Calculated properties

Compound & Space group & Case & Theory & Result \\
\hline
tetragonal AgAlS$_{4}$Si & I-4 & holes & HSE06 + spin-orbit coupling & Seebeck coefficient at 600 K and a carrier concentration of 1e+18 cm⁻³ 791 uV/K; Seebeck coefficient at 600 K and a carrier concentration of 1e+19 cm⁻³ 593 uV/K; Seebeck coefficient at 600 K and a carrier concentration of 1e+20 cm⁻³ 395 uV/K; Seebeck coefficient at 600 K and a carrier concentration of 1e+21 cm⁻³ 199 uV/K \\
vacancy-ordered double perovskite cesium hexachlorotitanate & - & holes & r2SCAN + spin-orbit coupling & max. power factor/τ (T = 300 K) 26 ×10¹⁰ W/(m K² s); max. power factor/τ (T = 600 K) 38 ×10¹⁰ W/(m K² s); max. power factor/τ (T = 900 K) 42 ×10¹⁰ W/(m K² s) \\